MoPd12Au3 [No. 123] by r²SCAN → closest Mo–Pd contact distance 2.71 Å, nearest-neighbour Pd–Pd distance 2.71 Å, closest Pd–Au contact distance 2.79 Å
Ti2VAl3 [No. 65] by r²SCAN → closest Ti–V contact distance 2.75 Å, closest Ti–Al contact distance 2.77 Å, nearest-neighbour Al–Al distance 2.78 Å
La3Pd7Sb4 [No. 12] by r²SCAN → closest Pd–Sb contact distance 2.70 Å, closest La–Pd contact distance 3.06 Å
TiAg3 [No. 129] by r²SCAN → nearest-neighbour Ti–Ti distance 2.79 Å, nearest-neighbour Ag–Ag distance 2.89 Å
Mn(OH)F [No. 160] by r2SCAN+U+rVV10 → closest O–H contact distance 0.98 Å, closest H–F contact distance 1.71 Å, closest Mn–O contact distance 2.11 Å
ordered Hf0.5Ti0.5Zn2 [No. 216] by r²SCAN → nearest-neighbour Zn–Zn distance 2.54 Å, closest Hf–Zn contact distance 2.98 Å, closest Ti–Zn contact distance 2.98 Å
Cs2CeAs2O6 [No. 12] by r2SCAN+rVV10 → closest As–O contact distance 1.77 Å, closest Ce–O contact distance 2.25 Å, closest Cs–O contact distance 3.07 Å
YIr3Ge2 [No. 191] by r²SCAN → closest Ir–Ge contact distance 2.49 Å, closest Y–Ge contact distance 3.22 Å